L12 ZrAl3 (Pm-3m)
functional: EAM (force field)
enthalpy of mixing ΔH_mix with respect to pure Fm-3m zirconium and Fm-3m aluminum: 83.21 meV/atom